Hf7Zr3 in Immm
functional: r2SCAN
lattice constant a: 4.879 Å
lattice constant b: 6.226 Å
lattice constant c: 14.80 Å
density: 11.25 g/cm³
mean distance to the nearest neighbour: 2.962 Å
shortest distance between two atoms: 2.833 Å

Ga2SeS in Cm, sheet, 1 layer
functional: HSE06+D3
remark: doubtful
electron affinity: 3.33 eV

WRu2 in C2/c
functional: r2SCAN
lattice constant a: 5.400 Å
lattice constant b: 5.399 Å
lattice constant c: 12.10 Å

Mo2W2Ta3 in Fmmm, orthorhombic
functional: HSE06
calculated band gap: 0.00 eV

YRu4P2 in P42/mnm, (001) surface, 9.4 Å film
functional: vdW-DF2
density of states within about 0.2 eV of the Fermi level: 1.047 states/eV per atom

GaTi2N in R3m, rhombohedral, (11-20)-oriented surface, t_film = 8.9 Å
functional: HSE06
calculated band gap: 0.00 eV

Sn8Pt5Pd in P2/m, monoclinic
functional: MACE-MPA-0 (machine-learned potential)
transverse speed of sound in a polycrystal: 1.582 km/s
elastic Debye temperature: 189.9 K

GaNi2P in P2_1/c, monoclinic, (001)-oriented surface, t_film = 7.8 Å
functional: r2SCAN
density of states within about 0.2 eV of the Fermi level: 0.516 states/eV per atom

YSi2 (yttrium disilicide) in P6/mmm, hexagonal, Pd-on-Si substitution, 1 in every 16 substituted
functional: LDA
remark: doubtful: it includes the strain energy of another functional's geometry
substitution energy: -2.76 eV

cinnabar-type cadmium telluride in P3_121, trigonal, Hg-on-Cd substitution, 1 in every 12 substituted
functional: MACE-MPA-0+D3(BJ) (machine-learned potential)
substitution energy: 0.53 eV

α-IrV in Cmmm, orthorhombic
functional: MS1
remark: doubtful: it includes the strain energy of another functional's geometry
formation energy: -0.60 eV per atom

SnGaMg6 in P4/mmm, tetragonal, neutral Ga on the Mg site (next to 8 Mg and 4 Sn), 32 atoms/cell
functional: r2SCAN
mean outward shift of the defect site's first shell of neighbours: -0.021 Å
largest shift of a host atom: 0.056 Å

Al6Mn2YLa in Fm-3m, cubic
functional: PET-OMat-S (machine-learned potential)
transverse speed of sound in a polycrystal: 3.448 km/s
elastic Debye temperature: 424.4 K

AlPtMo3Nb3 in R3, rhombohedral, Hg-on-Al substitution, 1 in every 4 substituted
functional: r2SCAN+SOC
density of states within about 0.4 eV of the Fermi level: 0.980 states/eV per atom

CdO (cadmium oxide) in I4/m, tetragonal, (100)-oriented surface, t_film = 9.0 Å
functional: HISS
electron affinity: 3.92 eV

AlZnSiN3 in P1, triclinic, B-on-Al substitution, 1 in every 6 substituted
functional: PBEsol
remark: doubtful: it relaxed to a cell whose proportions differ from the given one's by over 8%
substitution energy: 1.80 eV

Na3VO3S in R3c, N substituting for S, 1 in 4
functional: HSE06
calculated widest gap near the Fermi level: 2.177 eV
calculated gap between filled and empty levels: 1.633 eV
net spin moment of the cell: 1 μB
largest spin moment on one atom: 0.570 μB

Rh3MnLa2Sb4 in C222, orthorhombic, Pd-on-Rh substitution (5-fold site), 1 in every 9 substituted
functional: SevenNet-l3i5 (machine-learned potential)
substitution energy: -0.06 eV

Ca4PoTe3 in Pm-3m
functional: PET-MAD-S 1.6 (machine-learned potential)
bulk modulus: 40 GPa

Sr2IrRhO8 in C2
functional: MACE-MPA-0 (machine-learned potential)
formation energy: -1.56 eV per atom

Au4CoFe in Pm, monoclinic
functional: BEEF-vdW
density of states within about 0.4 eV of the Fermi level: 0.717 states/eV per atom
spin polarisation near the Fermi level: -59.47 %
largest spin moment on one atom: 2.967 μB

CsRhSe2 in R3m, neutral Cu interstitial, 28-atom cell
functional: LDA
remark: doubtful: the moment doesn't fit the electron count, so bands are partly filled on this k-mesh
net spin moment of the cell: 0.546 μB
largest spin moment on one atom: 0.056 μB

Ca2Pd3Si in R-3m, Ge substituting for Si, 25% Ge
functional: r2SCAN
density of states within about 0.4 eV of the Fermi level: 0.343 states/eV per atom

Ni2ZrMg, slab cut parallel to the (010) plane, ca. 10 Å thick, in the ordered crystal's own setting
functional: HSE12s
calculated band gap: 0.00 eV

RhRuCaC2 in I-4m2, tetragonal, Pd-on-Ru substitution, 1 in every 5 substituted
functional: r2SCAN
substitution energy: 0.65 eV

SiAs2 (silicon diarsenide), neutral As-site vacancy (site 3 of 4) in a sheet, 48 atoms/cell
functional: r2SCAN+rVV10
ionization energy: 5.47 eV

Ba2SrB2O6 in C2/m, (100) surface, 8.5 Å film
functional: r2SCAN
calculated band gap: 3.41 eV

NiTiSi2 in P4/nmm, tetragonal, (100)-oriented surface, t_film = 10.7 Å
functional: r2SCAN+rVV10
surface energy: 2.41 J/m²

Ruddlesden-Popper barium orthostannate, Mo-on-Sn substitution, 1 in every 5 substituted
functional: LAK
net spin moment of the cell: 2 μB
largest spin moment on one atom: 1.662 μB

Tl3TeO3F3 in R3, rhombohedral, Cd-on-Tl substitution (next to 3 F and 3 O), 1 in every 9 substituted
functional: SevenNet-0 (machine-learned potential)
substitution energy: -0.27 eV

TlAcI, neutral Tl on the I site in a sheet, 24 atoms per supercell, pure elements as reference
functional: PET-OMat-S (machine-learned potential)
formation energy: 3.56 eV

AlPu3 in P4mm, tetragonal, Ga-on-Al substitution, 1 in every 8 substituted
functional: r2SCAN
density of states within about 0.4 eV of the Fermi level: 1.344 states/eV per atom
net spin moment of the cell: 0.018 μB
largest spin moment on one atom: 4.498 μB